Simulation summary

Q: What does r²SCAN+rVV10 give for the Au-Hg compound Au$_{2}$Hg (Immm, #71)?
A: The shear elastic modulus is 11 GPa and the modulus of elasticity in tension is 31 GPa.